Computed values

alpha-quartz silica (space group P3221, No. 154), S on the O site, charge +1, C1 symmetry, atom: the defect's S, with 2 Si as neighbours
functional: r²SCAN
highest single-atom vibrational wavenumber with all other atoms frozen: 397 cm^-1
ν̃_E (intermediate-stiffness axis, all other atoms fixed): 320 cm^-1
Einstein wavenumber along the softest principal axis (all other atoms fixed): 163 cm^-1

4H-silicon carbide, pair made of Ga on the Si site and Cl on the C site, 4H polytype, charge -2, C1 symmetry, atom: the defect's Cl, with 3 Si and 1 Ga as neighbours
functional: HSE06 at r2SCAN's lattice
highest single-atom vibrational wavenumber with all other atoms frozen: 329 cm^-1

α-germanium, pair made of substitutional C and substitutional Bi, at the measured lattice, charge 0, C3v symmetry, atom: the defect's C, with 3 Ge and 1 Bi as neighbours
functional: r²SCAN
remark: the cell may be too small
highest single-atom vibrational wavenumber with all other atoms frozen: 536 cm^-1
ν̃_E (intermediate-stiffness axis, all other atoms fixed): 535 cm^-1
Einstein wavenumber along the softest principal axis (all other atoms fixed): 297 cm^-1

HfZrO4 (space group Pc), N on O's site next to Y on Hf's site, polar orthorhombic phase, Hf and Zr in alternate (001) planes, charge +3, at a 3-fold site of O, C1 symmetry, atom: the defect's N, with 2 O, 2 Zr and 1 Y as neighbours
functional: r²SCAN
highest single-atom vibrational wavenumber with all other atoms frozen: 897 cm^-1
ν̃_E (intermediate-stiffness axis, all other atoms fixed): 795 cm^-1
Einstein wavenumber along the softest principal axis (all other atoms fixed): 436 cm^-1

diamond (carbon), pair made of substitutional O and substitutional Al, charge -1, Cs symmetry, atom: the defect's O, with 2 C and 1 Al as neighbours
functional: PBEsol at r2SCAN's lattice
highest single-atom vibrational wavenumber with all other atoms frozen: 934 cm^-1

cubic scandium oxide (space group Ia-3, No. 206), Al on the Sc site, charge +1, C1 symmetry, atom: the defect's Al, with 5 O as neighbours
functional: PBEsol at r2SCAN's lattice
highest single-atom vibrational wavenumber with all other atoms frozen: 373 cm^-1

ZB gallium arsenide, pair made of Si on the As site and N on the As site, charge -1, Cs symmetry, atom: the defect's Si, with 4 Ga as neighbours
functional: r²SCAN
highest single-atom vibrational wavenumber with all other atoms frozen: 357 cm^-1
ν̃_E (intermediate-stiffness axis, all other atoms fixed): 342 cm^-1
Einstein wavenumber along the softest principal axis (all other atoms fixed): 335 cm^-1

w-aluminum nitride, N on the Al site, charge +1, Cs symmetry, atom: the defect's N, with 3 N as neighbours
functional: RPBE at r2SCAN's lattice
highest single-atom vibrational wavenumber with all other atoms frozen: 659 cm^-1

α-tin monoxide, pair made of a missing O atom and N on the O site, charge +1, C1 symmetry, atom: the defect's N, with 4 Sn as neighbours
functional: r²SCAN
highest single-atom vibrational wavenumber with all other atoms frozen: 553 cm^-1
ν̃_E (intermediate-stiffness axis, all other atoms fixed): 423 cm^-1
Einstein wavenumber along the softest principal axis (all other atoms fixed): 417 cm^-1

monoclinic zirconia, pair made of N on the O site and N on the O site, charge +2, at a 3-fold site of O, C1 symmetry, atom: one of the defect's two N, with 1 N and 3 Zr as neighbours
functional: r²SCAN
remark: the ground state's spin is unsure
highest single-atom vibrational wavenumber with all other atoms frozen: 1050 cm^-1
ν̃_E (intermediate-stiffness axis, all other atoms fixed): 472 cm^-1
Einstein wavenumber along the softest principal axis (all other atoms fixed): 404 cm^-1

wurtzite gallium nitride (space group P63mc, No. 186), pair made of P on the N site and As on the N site, charge +1, C1 symmetry, atom: the defect's P, with 4 Ga as neighbours
functional: r²SCAN
highest single-atom vibrational wavenumber with all other atoms frozen: 440 cm^-1
ν̃_E (intermediate-stiffness axis, all other atoms fixed): 429 cm^-1
Einstein wavenumber along the softest principal axis (all other atoms fixed): 354 cm^-1

h-boron nitride, pair made of O on the N site and C on the B site, at the measured lattice, charge 0, Cs symmetry, atom: the defect's C, with 2 N as neighbours
functional: RPBE
highest single-atom vibrational wavenumber with all other atoms frozen: 884 cm^-1